First-principles data

Compound  Space group  Case  Theory  Remark  Result
NbPd2Al  P4/mmm  -  r2SCAN+SOC  -  density of states within about 0.4 eV of the Fermi level 0.585 states/eV per atom
Ca2Pt4Al3Si  P-4m2  -  r2SCAN  -  lattice constant a 4.165 Å; lattice constant c 10.48 Å
In3GaAl4As8  Cm  B substituting for In (site 3 of 3), 1 in 6  HSE06  -  theoretical widest gap near the Fermi level 1.354 eV; theoretical gap between filled and empty levels 1.354 eV
V6IrRh3  Amm2  -  MACE-MPA-0 (machine-learned potential)  -  formation energy -0.3 eV per atom
Sr2Pt4AlGe3  P-4m2  neutral missing Pt atom (site 1 of 3), vs. pure elements, 30 atoms/cell  PBEsol  -  formation energy 1.3 eV
Al5As3Sb2  R3m  P dopant on an As site (site 1 of 3), 1/21 substitution  DD-PBE0  -  theoretical widest gap near the Fermi level 1.272 eV; theoretical gap between filled and empty levels 1.272 eV
PtTa2Te2Se4  C2/m  -  HSE06  doubtful: it includes the strain energy of another functional's geometry  formation energy -0.7 eV per atom
Mn6Co5Ga(010)  Cmmm  film 18.1 angstroms in thickness  r2SCAN  -  mean distance to the nearest neighbour 2.479 Å; distance between the film's outermost nuclei 16.47 Å; shortest distance between two atoms 2.446 Å
YSi3  I4/mmm  Ta dopant on an Y site (site 1 of 2), 1/8 substitution  HSE06  -  substitution energy 2.5 eV
Hg4Zn2Se3Te3  Pm  Au dopant on a Hg site (site 4 of 4), 1/8 substitution  LDA  doubtful  net spin moment of the cell 0.210 μB; largest spin moment on one atom 0.028 μB
stannite Cu2CdSiTe4  I-42m  -  revPBE0  -  theoretical widest gap near the Fermi level 2.089 eV; theoretical gap between filled and empty levels 2.089 eV
Rb2Na3Br5  C2/m  neutral Br vacancy (next to 4 Na), 30-atom cell, from the pure elements  r2SCAN  -  formation energy 4.4 eV
MgScNi(101)  P4/mmm  film 9.1 angstroms in thickness  r2SCAN  -  mean distance to the nearest neighbour 2.625 Å; distance between the film's outermost nuclei 7.774 Å; shortest distance between two atoms 2.421 Å
MgZrSn(001)  P4/nmm  film 7.8 angstroms in thickness  HSE06  -  theoretical band gap 0.0 eV
M-YTaO4(110)  -  film 14.2 angstroms in thickness  r2SCAN+rVV10  -  electron affinity 1.1 eV
MoAs2  C2/m  -  OFR2  -  density of states within about 0.4 eV of the Fermi level 0.398 states/eV per atom
SrReO3  C2/m  Nb substituting for Re, 1 in 6  r2SCAN  -  substitution energy -2.2 eV
Hf3NbCN2  Imm2  neutral missing C atom, vs. pure elements, 35 atoms/cell  r2SCAN+SOC  doubtful: it includes the strain energy of another functional's geometry  formation energy 1.4 eV
MgInBr3  Pnma  Te dopant on a Br site (1-fold site), 8.33% Te doping  SCAN  doubtful: the moment doesn't fit the electron count, so bands are partly filled on this k-mesh  theoretical widest gap near the Fermi level 0.718 eV; theoretical gap between filled and empty levels 0.000 eV
ScAsO3  R3m  -  r2SCAN  -  volume 15 Å³ per atom
Ga3AlBAs5  Cm  -  HSE06  -  theoretical smallest direct gap 1.597 eV
La4CSe3  P2/c  neutral La vacancy (next to 2 C and 4 Se), 32-atom cell  r2SCAN  -  density of states within about 0.4 eV of the Fermi level 0.319 states/eV per atom
Hf2Sb  I4/mmm  Bi dopant on a Sb site, 1/16 substitution  optB88-vdW  doubtful: it includes the strain energy of another functional's geometry  substitution energy 0.9 eV
Ti2Ni  I4/mcm  neutral N interstitial, 24-atom supercell  r2SCAN  -  density of states within about 0.4 eV of the Fermi level 1.233 states/eV per atom